Li2SnO3 [P3112]; DFT (r2SCAN); mass density: 5.23 g/cc; signed distance to the hull of all other phases (positive above): 8 meV atom⁻¹; cohesive energy: 4.54 eV atom⁻¹ [lab value: Li2SnO3 (β, C2/c): density 4.98 g/cm³ (single crystal, X-ray density, X-ray diffraction)]
tetragonal HgAl$_2$S$_4$ [I-4]; r2SCAN+rVV10; mass density: 4.07 g/cc; signed distance to the hull of all other phases (positive above): -17 meV atom⁻¹; cohesive energy: 3.92 eV atom⁻¹ [lab value: density 4.11 g/cm³ (tetragonal, chalcopyrite type, X-ray density)]
tetragonal TaWCoSn [I4/mmm]; DFT (r2SCAN); mass density: 13.11 g/cc; signed distance to the hull of all other phases (positive above): 147 meV atom⁻¹; cohesive energy: 6.02 eV atom⁻¹; density of states at the Fermi level: 0.32 per eV per atom
triclinic AgBi$_{16}$Zr$_{15}$O$_{56}$ [P1]; DFT (r2SCAN); mass density: 7.25 g/cc; signed distance to the hull of all other phases (positive above): 44 meV atom⁻¹; cohesive energy: 5.69 eV atom⁻¹
tetragonal HfZrO$_4$ [P-4m2]; DFT (r2SCAN); mass density: 8.28 g/cc; signed distance to the hull of all other phases (positive above): 39 meV atom⁻¹; cohesive energy: 7.65 eV atom⁻¹
Zn8Ga2O11 [P-3m1]; DFT (r2SCAN); mass density: 6.45 g/cc; signed distance to the hull of all other phases (positive above): 126 meV atom⁻¹; cohesive energy: 3.92 eV atom⁻¹
cubic Co$_2$Ni$_2$BeSi$_3$ [Pn-3m]; DFT (r2SCAN); mass density: 6.70 g/cc; signed distance to the hull of all other phases (positive above): 128 meV atom⁻¹; cohesive energy: 4.94 eV atom⁻¹; density of states at the Fermi level: 0.49 per eV per atom
monoclinic HfNb$_8$WC$_8$H$_2$ [Cm]; DFT (r2SCAN); mass density: 9.00 g/cc; signed distance to the hull of all other phases (positive above): 63 meV atom⁻¹; cohesive energy: 7.16 eV atom⁻¹; density of states at the Fermi level: 0.31 per eV per atom
orthorhombic Ba$_2$Ta$_2$O$_7$ [Cmcm]; DFT (r2SCAN); mass density: 7.64 g/cc; signed distance to the hull of all other phases (positive above): 14 meV atom⁻¹; cohesive energy: 6.92 eV atom⁻¹
rhombohedral AcSc$_7$In$_8$F$_{48}$ [R-3]; DFT-PBEsol; mass density: 3.71 g/cc; signed distance to the hull of all other phases (positive above): 20 meV atom⁻¹
monoclinic (H$_3$O)Cd(HCl)I$_2$Cl [C2/m]; r2SCAN+rVV10; mass density: 3.47 g/cc; signed distance to the hull of all other phases (positive above): 36 meV atom⁻¹; cohesive energy: 2.69 eV atom⁻¹
rhombohedral Zr$_2$Au$_2$N [R-3m]; DFT (r2SCAN); mass density: 11.50 g/cc; signed distance to the hull of all other phases (positive above): 155 meV atom⁻¹; cohesive energy: 5.61 eV atom⁻¹; density of states at the Fermi level: 0.58 per eV per atom
FeAl3 [P42/mnm]; DFT (r2SCAN); mass density: 3.73 g/cc; signed distance to the hull of all other phases (positive above): 19 meV atom⁻¹; cohesive energy: 4.07 eV atom⁻¹ [lab value: FeAl3 (C2/m): density 3.89 g/cm³]
rhombohedral SrLa$_2$SnF$_4$ [R-3m]; DFT (r2SCAN); mass density: 5.45 g/cc; signed distance to the hull of all other phases (positive above): 131 meV atom⁻¹; cohesive energy: 5.29 eV atom⁻¹
monoclinic Ta$_2$O$_5$ [P2/m]; DFT (r2SCAN); mass density: 7.90 g/cc; signed distance to the hull of all other phases (positive above): 32 meV atom⁻¹; cohesive energy: 7.36 eV atom⁻¹ [lab value: Ta2O5 (phase not stated): density 8.2 g/cm³ (printed as specific gravity); Ta2O5 (rhombic): cohesive energy 7.1745 eV per atom (0 K)]
trigonal LiMnSe$_2$ [P-3m1]; DFT (r2SCAN); mass density: 4.81 g/cc; signed distance to the hull of all other phases (positive above): 10 meV atom⁻¹; cohesive energy: 3.48 eV atom⁻¹; density of states at the Fermi level: 0.43 per eV per atom
Na3Ti3Mo4Si4N16 [Pm]; DFT (r2SCAN); mass density: 4.96 g/cc; cohesive energy: 5.58 eV atom⁻¹; density of states at the Fermi level: 0.05 per eV per atom
Cd31CmSbTe23S8 [Cm]; r2SCAN+rVV10; mass density: 5.70 g/cc; cohesive energy: 2.61 eV atom⁻¹
hexagonal Pt$_2$PbSn [P-6m2]; DFT (r2SCAN); mass density: 13.99 g/cc; signed distance to the hull of all other phases (positive above): 25 meV atom⁻¹; cohesive energy: 4.80 eV atom⁻¹; density of states at the Fermi level: 0.39 per eV per atom
RbTa8B2Te8 [Cm]; DFT (r2SCAN); mass density: 8.07 g/cc; signed distance to the hull of all other phases (positive above): -23 meV atom⁻¹; cohesive energy: 5.61 eV atom⁻¹; density of states at the Fermi level: 0.43 per eV per atom
trigonal Nb$_2$PtS$_6$ [P-3m1]; DFT (r2SCAN); mass density: 5.11 g/cc; signed distance to the hull of all other phases (positive above): 42 meV atom⁻¹; cohesive energy: 4.95 eV atom⁻¹; density of states at the Fermi level: 0.42 per eV per atom
Ti6Fe5In2 [I4/mmm]; DFT (r2SCAN); mass density: 6.69 g/cc; signed distance to the hull of all other phases (positive above): 55 meV atom⁻¹; cohesive energy: 4.51 eV atom⁻¹; density of states at the Fermi level: 0.62 per eV per atom
orthorhombic La$_3$BiO$_4$Se$_3$ [Amm2]; DFT (r2SCAN); mass density: 6.71 g/cc; signed distance to the hull of all other phases (positive above): 25 meV atom⁻¹; cohesive energy: 5.56 eV atom⁻¹
orthorhombic KCa$_{23}$Zr$_3$TaO$_{32}$ [Amm2]; r2SCAN0; mass density: 3.69 g/cc; signed distance to the hull of all other phases (positive above): 21 meV atom⁻¹